First-principles data

B2AsN in P-4m2, +1.5% biaxial strain in the (001) plane; SG4; total energy per atom referenced to zero strain 5.600 meV/atom; avg. in-plane stress (+ = tension) 6.327 GPa
ordered Mg0.2Zn0.8Se in I-4m2, -3% biaxial strain in the (001) plane; r²SCAN; total energy per atom referenced to zero strain 10.47 meV/atom; avg. in-plane stress (+ = tension) -2.467 GPa
Mg2Cd2SSe3 in P3m1, -1% biaxial strain in the (11-20) plane; r²SCAN; total energy per atom referenced to zero strain 1.172 meV/atom; avg. in-plane stress (+ = tension) -0.697 GPa
NaLiIn2Te4 in I-4, +3% shear strain between [001] and [100]; PET-OMAD-S (machine-learned potential); total energy per atom referenced to zero strain 0.829 meV/atom; shear stress 0.233 GPa
OsRuFe2P8 in C2/m, +2% uniaxial strain along [001]; GGA-PBEsol; total energy per atom referenced to zero strain 7.580 meV/atom; tension-positive uniaxial stress 8.947 GPa
SiO2 (silicon dioxide) in I-42d, +3% uniaxial strain along [110], other dimensions held; r2SCAN+D3(BJ); total energy per atom referenced to zero strain 2.280 meV/atom; tension-positive uniaxial stress 1.676 GPa
MgCd2Se3 in Cmc21, +2% biaxial strain in the (001) plane; PET-OMAD-S (machine-learned potential); total energy per atom referenced to zero strain 5.098 meV/atom; avg. in-plane stress (+ = tension) 1.502 GPa
Y4Au3Li in P4/mmm, +1.2% biaxial strain in the (001) plane; PET-OMat-S (machine-learned potential); total energy per atom referenced to zero strain 1.812 meV/atom; avg. in-plane stress (+ = tension) 1.033 GPa
HgSnSe in Cmme, +2% biaxial strain in the (001) plane; SCAN+rVV10 (remark: doubtful); total energy per atom referenced to zero strain 6.376 meV/atom
ordered Cd0.75Hg0.25S0.25Te0.75 in P3m1, -1.5% uniaxial strain along [11-20], other dimensions held; r2SCAN+D4+SOC; total energy per atom referenced to zero strain 1.466 meV/atom; tension-positive uniaxial stress -0.981 GPa
ordered Hf0.5Zr0.5S2 in P2/m, -3% uniaxial strain along [010], other dimensions held; SevenNet-0+D3(BJ) (machine-learned potential); total energy per atom referenced to zero strain 7.985 meV/atom; tension-positive uniaxial stress -4.055 GPa
LaCuSnS3 in P21/m, +1% biaxial strain in the (001) plane; CHGNet 0.3.0 (machine-learned potential); total energy per atom referenced to zero strain 0.423 meV/atom; avg. in-plane stress (+ = tension) 0.264 GPa
CsRbCaH4 in I4mm, +1.5% shear strain between [100] and [001]; GGA-PBEsol; total energy per atom referenced to zero strain 0.132 meV/atom; shear stress 0.132 GPa
ordered YSc0.5In0.5N2 in P4/mmm, +1.5% biaxial strain in the (001) plane; r2SCAN+D3(BJ); total energy per atom referenced to zero strain 6.785 meV/atom; avg. in-plane stress (+ = tension) 5.241 GPa
chalcopyrite CdSnSb2, -2.4% biaxial strain in the (100) plane; GGA-PBEsol; total energy per atom referenced to zero strain 7.051 meV/atom; avg. in-plane stress (+ = tension) -1.391 GPa
ordered In0.25Ga0.75P0.5Sb0.5 in P3m1, +3% biaxial strain in the (0001) plane; PET-OMat-S (machine-learned potential); total energy per atom referenced to zero strain 17.01 meV/atom; avg. in-plane stress (+ = tension) 3.232 GPa
ordered Sc0.75Al0.25N in Cmmm, -1.5% biaxial strain in the (001) plane, other dimensions held; r²SCAN; total energy per atom referenced to zero strain 9.077 meV/atom; avg. in-plane stress (+ = tension) -8.877 GPa
TiSi3C4 in P3m1, +2.4% uniaxial strain along [1-100], other dimensions held; GFN1-xTB (tight binding); total energy per atom referenced to zero strain 7.030 meV/atom; tension-positive uniaxial stress 8.173 GPa
ordered Cd0.5Zn0.5Se0.75Te0.25 in Pm, +6.75% shear strain between [001] and [010]; PET-OMAD-S (machine-learned potential); total energy per atom referenced to zero strain 6.477 meV/atom; shear stress 1.164 GPa
Ta5Fe in P4/mmm, +1.2% biaxial strain in the (100) plane; EAM (force field); total energy per atom referenced to zero strain 2.476 meV/atom; avg. in-plane stress (+ = tension) 2.001 GPa
Ba2ScO3F in P4/nmm, -2.4% uniaxial strain along [001]; SG4; total energy per atom referenced to zero strain 3.414 meV/atom; tension-positive uniaxial stress -2.691 GPa
SrCa5O6 in C2/m, -0.5% biaxial strain in the (001) plane; GGA-PBEsol; total energy per atom referenced to zero strain 0.514 meV/atom; avg. in-plane stress (+ = tension) -1.176 GPa
VRh3 in Pm-3m, -2.4% uniaxial strain along [001]; PET-MAD-S 1.6 (machine-learned potential); total energy per atom referenced to zero strain 6.519 meV/atom; tension-positive uniaxial stress -6.514 GPa
AgCuSc2Se4 in I-42m, -0.75% uniaxial strain along [001]; r²SCAN; total energy per atom referenced to zero strain 0.099 meV/atom; tension-positive uniaxial stress -0.163 GPa
MgTe (magnesium telluride) in R-3m, -3% uniaxial strain along [11-20], other dimensions held; rev-vdW-DF2; total energy per atom referenced to zero strain 5.029 meV/atom; tension-positive uniaxial stress -1.635 GPa
wurtzite AlN in P63mc, +3% shear strain between [1-100] and [11-20]; PET-OMat-S (machine-learned potential); total energy per atom referenced to zero strain 3.713 meV/atom; shear stress 3.713 GPa
In2Ga3P4Sb in R3m, +1.6% biaxial strain in the (0001) plane, other dimensions held; GGA-PBEsol; total energy per atom referenced to zero strain 6.006 meV/atom; avg. in-plane stress (+ = tension) 2.432 GPa
Ga2BP3 in P3m1, +2.4% uniaxial strain along [0001]; GGA-PBEsol; total energy per atom referenced to zero strain 6.397 meV/atom; tension-positive uniaxial stress 5.138 GPa
rhombohedral BaTiO3 in R3m, +1.6% biaxial strain in the (11-20) plane, other dimensions held; GGA-PBEsol; total energy per atom referenced to zero strain 5.645 meV/atom; avg. in-plane stress (+ = tension) 4.195 GPa
GaBP2 in R3m, +2% biaxial strain in the (0001) plane; PET-OMAD-S+D3(BJ) (machine-learned potential); total energy per atom referenced to zero strain 8.755 meV/atom; avg. in-plane stress (+ = tension) 4.405 GPa
ordered In0.2Al0.8As0.4Sb0.6 in Cm, +1% uniaxial strain along [010]; GGA-PBEsol; total energy per atom referenced to zero strain 0.666 meV/atom; tension-positive uniaxial stress 0.778 GPa
Ba2TcH7 in Cm, +6.75% shear strain between [001] and [010]; r²SCAN; total energy per atom referenced to zero strain 1.800 meV/atom; shear stress 0.590 GPa